Q: What does MACE-MPA-0 (machine-learned potential) give for hexagonal Mn3Ir (P63/mmc, hexagonal)?
A: The volume is 11.8 Å^3/atom.

Q: What does MACE-MPA-0 (machine-learned potential) give for a neutral V_{N} center (site 4 of 5) in trigonal In6N5P (P3m1, trigonal) (36-atom cell, from the pure elements)?
A: The energy of formation is 1.16 eV.